Calculated properties

The (100) surface plane of tetragonal AuLaPtSi$_{2}$ (P4/nmm) (6.5 Å thick film) was studied in r²SCAN+SOC (remark: doubtful: it includes the strain energy of another functional's geometry), where its surface energy σ equals 1.38 J/m^2. The (100) surface plane of tetragonal CaGeRhSi$_{2}$ (I4mm) (8.3 Å thick film) was studied in DFT (r2SCAN), where its surface energy σ equals 1.02 J/m^2. Within r²SCAN+D4+SOC, the (11$\bar{2}$0) surface plane of hexagonal LiPSr (P$\bar{6}$m2) (6.4 Å thick film) is found to have a surface energy σ of 1.05 J/m^2. The (010) surface of CaAs2 (P21/m) (7.5 Å film) was studied in WC (remark: doubtful: it includes the strain energy of another functional's geometry), where its surface energy σ equals 0.73 J/m^2. The (100) surface plane of tetragonal As$_{2}$Co$_{2}$Zr (P4/nmm) (5.9 Å thick film) was studied in DFT (r2SCAN) (remark: doubtful: it includes the strain energy of another functional's geometry), where its surface energy σ equals 1.16 J/m^2. The (10$\bar{1}$0) surface plane of hexagonal cesium hydride (P6$_{3}$/mmc) (11.2 Å thick film) was studied in DFT (LDA), where its surface energy σ equals 0.25 J/m^2. The (101) surface plane of tetragonal Ta$_{4}$TiW$_{5}$ (P4/mmm) (9.4 Å thick film) was studied in hybrid DFT (HSE06) (remark: doubtful: it includes the strain energy of another functional's geometry), where its surface energy σ equals 3.39 J/m^2. Within N12-SX, the (10$\bar{1}$0) surface plane of trigonal Al$_{2}$Ga$_{3}$InN$_{6}$ (P31m) (4.8 Å thick film) (remark: doubtful: it includes the strain energy of another functional's geometry) is found to have a surface energy σ of 2.13 J/m^2. The (110) surface plane of orthorhombic AuRbTe$_{3}$U (Cmcm) (4.2 Å thick film) was studied in DFT-PBEsol, where its surface energy σ equals 0.52 J/m^2. The (001) surface of TiAgIn (C2/m) (9.6 Å film) was studied in DFT (r2SCAN) (remark: doubtful: a label or description may not fit the structure that was computed), where its surface energy σ equals 1.11 J/m^2. Within r²SCAN+SOC, the (110) surface plane of tetragonal PtTi (P4/mmm) (13.8 Å thick film) (remark: doubtful: it includes the strain energy of another functional's geometry) is found to have a surface energy σ of 2.28 J/m^2. Within hybrid DFT (HSE06), the (11$\bar{2}$0) surface plane of hexagonal Mo$_{2}$N$_{4}$NbTi (P$\bar{6}$m2) (5.7 Å thick film) (remark: doubtful: it includes the strain energy of another functional's geometry) is found to have a surface energy σ of 2.53 J/m^2.